Compound	Space group	Case	Theory	Remark	Result
dinickel germanide	P63/mmc	-	SevenNet-l3i5 (machine-learned potential)	-	volume per atom 11.8 Å³ per atom
hafnium germanate	I-4m2	-	r2SCAN	-	mass density 7.159 g/cm3; average nearest-neighbour interatomic distance 1.923 Å; a-axis lattice constant 3.813 Å; unit cell dimension c 10.05 Å; mean distance between the germanium site and the 6 closest atoms 1.922 Å
In2Al5As4Bi3	R3m	uniaxial strain ε = +0.8% along [1-100]	MACE-MPA-0 (machine-learned potential)	-	volume per atom 28.8 Å³ per atom
SrAg2O2	I41/amd	-	PBEsol	doubtful: two programs disagree under PBEsol	lowest optical phonon frequency at Γ (imaginary shown as negative) 30.85 cm^-1
Ba2CdB2O6	C2/m	uniaxial strain ε = +3% along [010]	evGW0@r2SCAN	-	theoretical E_gap 5.63 eV
Y3ScO6	R-3	+2% uniaxial strain along [11-20], other dimensions held	PBEsol	-	lowest optical phonon frequency at Γ (imaginary shown as negative) 104.0 cm^-1; ε∞ (isotropic average) 4.189; polarization-averaged long-wavelength refractive index 2.047
BaAuGa2Si	I4mm	-	r2SCAN	-	electron-phonon resistivity at 300 K 29.9 μΩ cm
InGa2AlP4	I-4	-	PBEsol	-	ΔEf -0.39 eV atom⁻¹
In3Al3P2Sb4	P3m1	3 GPa	HSE06	-	theoretical E_gap 0.29 eV
Li2InGaSeTe3	P1	at 6 GPa	r2SCAN	-	mass density 6.092 g/cm3; average nearest-neighbour interatomic distance 2.580 Å; average first-shell bond length around the Li site 2.811 Å
Y2In3Ga3N8	P3m1	-	PBEsol	-	lowest optical phonon frequency at Γ (imaginary shown as negative) 29.14 cm^-1
LiYPtSn	F-43m	-	PET-OMat-S+D3(BJ) (machine-learned potential)	-	ΔEf -0.99 eV atom⁻¹
Cd3Ga3Te2SeI3	P31m	-	PET-OMat-S+D3(BJ) (machine-learned potential)	-	isotropic shear modulus μ (Hill approximation) 12.25 GPa; VRH Young's modulus 30.96 GPa; c11 52.79 GPa; c12 17.09 GPa; c13 9.48 GPa; c33 29.56 GPa
Ir6Zn3Al2Ga	Immm	-	r2SCAN	-	lowest optical phonon frequency at Γ (imaginary shown as negative) 85.10 cm^-1
BeCuGaSe3	Cm	-	PBEsol	-	volume per atom 19.8 Å³ per atom
Y2AlInO6	Cm	-	r2SCAN	-	effective mass of electrons 0.47 m_e